First-principles data

Formula, Case, Method, Quadrupole coupling eQVzz/h of ¹¹⁵In [MHz], Net spin on the atom (in its Voronoi cell) [electrons]
bixbyite indium oxide, "Zn–N defect pair (Zn_In–N_O), charge +1, spin 1/2, on the In site with 6 O at a mean 2.19 Å, about C1 symmetry, nucleus: In with 5 O at 2.09 to 2.19 Å, 3.44 Å from the atom with the most spin", PBEsol on HSE06 geometries, 284, 0.002